DFT results

rMS-RPBEl gives the (010) surface plane of CoNiTe4 (cobalt nickel telluride) in C2/m (7.7 Å film) (remark: doubtful: it includes the strain energy of another functional's geometry) a surface energy γ of 0.68 J/m2.

r2SCAN+rVV10 predicts that the (110) intermetallic TiAuAl surface in I4mm (6.2 Å film) (remark: doubtful: it includes the strain energy of another functional's geometry) has a surface energy γ of 1.77 J/m2.

HSE06 hybrid DFT gives the (010) Au3GeSb surface in P-1 (6.2 Å film) (remark: doubtful: it includes the strain energy of another functional's geometry) a surface energy γ of 0.40 J/m2.

r2SCAN+SOC predicts that the (101) intermetallic Nb5AlSn2 surface in I4/mcm (11.6 Å film) (remark: doubtful: it includes the strain energy of another functional's geometry) has a surface energy γ of 1.95 J/m2.

MEAM (force field) predicts that the (10-11) surface of FePt4 in R-3m (7.1 Å film) has a surface energy γ of 2.26 J/m2.

HSE06 hybrid DFT gives the (11-20) surface of Mg2PtSn in P63/mmc (11.5 Å film) (remark: doubtful: it includes the strain energy of another functional's geometry) a surface energy γ of 0.92 J/m2.

PET-MAD-S 1.6 (machine-learned potential) predicts that the (010) surface plane of MgIrP (magnesium iridium phosphide) in P2_1/c (7.7 Å film) has a surface energy γ of 1.48 J/m2.

r2SCAN meta-GGA predicts that the (100) surface plane of NbAsO5 (niobyl arsenate) in P4/n (16.5 Å film) has a surface energy γ of 1.18 J/m2.

HSE06 hybrid DFT predicts that the (11-20) surface plane of In2O3 (diindium trioxide) in R-3 (11.1 Å film) has a surface energy γ of 1.20 J/m2.

MS-PBEl gives the (110) surface plane of SnTe3 (tin telluride) in P4/nmm (9.3 Å film) (remark: doubtful: it includes the strain energy of another functional's geometry) a surface energy γ of 0.15 J/m2.

r2SCAN meta-GGA predicts that the (100) intermetallic Ir3Zn7 surface in C2/m (13.3 Å film) has a surface energy γ of 1.83 J/m2.

r2SCAN meta-GGA predicts that the (110) surface plane of CaY2Se4 (calcium yttrium selenide) in Imma (14.5 Å film) has a surface energy γ of 0.44 J/m2.